First-principles data

F at a vacancy of Ni near Ni on Al's site in Al₃Ni₂ (P3̄m1) (replacing a single Al atom at Wyckoff position 2d) was studied in LAK + defect scattering theory (remark: not checked against measurements; another form has nearly the same energy), where its orientationally averaged specific residual resistivity (dilute limit) equals 39.7 μΩ cm per at.%. N at a vacancy of Cu near Cu on Al's site in AlCu (C2/m) (substituting one 2d Al atom, β = 125°) was studied in PBEsol + defect scattering theory (remark: not checked against measurements; probably only metastable against splitting into two defects), where its orientationally averaged specific residual resistivity (dilute limit) equals 25.1 μΩ cm per at.%. Within LAK + defect scattering theory, the rearranged defect that replaces one Cu with Cl in Cu2Al3 (P-3m1) (remark: not checked against measurements; less reliable, as a host atom has left its site) is found to have an orientationally averaged specific residual resistivity (dilute limit) of 33.8 μΩ cm per at.%. Within RPBE + defect scattering theory, the (V_Mo + Oᵢ) complex in Mo₃Al₈ (C2/m) (vacant Mo 4i position, β = 101°) (remark: not checked against measurements; only the initial slope, as a whole at.% may add far less; may not be converged with the cell's size) is found to have an orientationally averaged specific residual resistivity (dilute limit) of 16200 μΩ cm per at.%. Within LAK + defect scattering theory, interstitial C next to a vacancy of Si in NbSi2 (P6222) (remark: not checked against measurements) is found to have an orientationally averaged specific residual resistivity (dilute limit) of 44.5 μΩ cm per at.%. Interstitial C next to a vacancy of Lu in Al2Lu (Fd-3m) was studied in RPBE + defect scattering theory (remark: not checked against measurements; a host atom left its site as it relaxed), where its dρ_0/dc (c → 0) equals 55.0 μΩ cm per at.%. Within LAK + defect scattering theory, the (V_Al + Nᵢ) complex in YAl₃ (P6₃/mmc) (in a hole beside the vacant site) (remark: not checked against measurements) is found to have an orientationally averaged specific residual resistivity (dilute limit) of 59.8 μΩ cm per at.%. An additional atom of silicon in NiSi₂ (Fm3̄m) (Ni-site kick-out, with the displaced Ni kept in the cell) was studied in LAK + defect scattering theory (remark: not checked against measurements; the real crystal may never be dilute in its defects; less reliable, as a host atom has left its site; another form may be the real one), where its dρ_0/dc (c → 0) equals 27.7 μΩ cm per at.%. Within RPBE + defect scattering theory, O at a vacancy of Al near Al on Zr's site in Al₃Zr₄ (P6/mmm) (replacing a single Zr atom at Wyckoff position 2d) (remark: not checked against measurements) is found to have an orientationally averaged specific residual resistivity (dilute limit) of 61.8 μΩ cm per at.%.